{"compound": "C", "space_group": "Fd-3m, No. 227", "system": "Hf on a lattice site (HfC), charge-neutral", "method": "PBEsol", "remark": "from a small supercell, whose images affect the defect strongly", "on-site force constant of Hf (softest direction) [eV/Å²]": 24.1, "on-site force constant of Hf (intermediate direction) [eV/Å²]": 68.3, "on-site force constant of Hf (stiffest direction) [eV/Å²]": 68.3}
{"compound": "product complex (PC) for the abstraction MoOF4(g) + SiCl3(g) → MoOF3(g) + SiCl3F(g)", "system": "multiplicity = 2", "method": "ωB97X-D3(BJ)", "entropy at 298 K and 1 bar relative to the separated reactants [J/(mol K)]": -146.2, "total Hirshfeld charge on the first reactant's atoms [e]": -0.29, "net spin population on the first reactant's atoms": 1.00}
{"compound": "gaseous ReO2Me", "system": "name: methyldioxorhenium", "method": "ωB97M-V//ωB97X-D3(BJ)", "remark": "not checked against measurements", "adiabatic ionization energy [eV]": 9.07, "vertical electron affinity [eV]": 1.50, "adiabatic electron affinity [eV]": 2.17, "anion vertical detachment energy [eV]": 2.47}
{"compound": "wurtzite Al0.75Y0.25N(0001) film sandwiched between Nb-terminated NbN(111) electrodes under short-circuit conditions", "system": "ferroelectric: 8 cation layers, single domain, ordering: zigzag minority-cation chains, electrodes: rock-salt NbN strained to the ferroelectric, interfaces: abrupt", "method": "PBEsol with a finer k-mesh on r²SCAN+rVV10 geometries", "remark": "the same calculation in HSE06 missed its lab check; the electrode is strained by up to 7.4%; an electrode reconstructed", "electron barrier (interface that the polarization points away from) [eV]": 0.64, "electron barrier (interface that the polarization points toward) [eV]": 0.92, "hole barrier (interface that the polarization points away from) [eV]": 2.08, "hole barrier (interface that the polarization points toward) [eV]": 1.80}